According to PBEsol on r2SCAN geometries, the Zr<sub>Si</sub> defect in TiSi<sub>2</sub> (titanium silicide) [Cmcm] (lowest-energy inequivalent site, rich limits bounded by the elemental phases or spontaneous vacancy formation, competing compounds not considered) (remark: not checked against measurements) has a defect formation energy of dissolved Zr, Ti-rich chemical potentials, bulk Zr reference of 0.15 eV and a defect formation energy of dissolved Zr, Si-rich chemical potentials, bulk Zr reference of 1.16 eV.
At the RPBE on r2SCAN geometries level, the Ga<sub>i</sub> defect in Ti<sub>2</sub>CN [I4<sub>1</sub>/amd] (atomically ordered alloy) (remark: not checked against measurements; it pushes an atom of N off its site) shows a heat of solution of Ga from bulk gallium of 8.39 eV.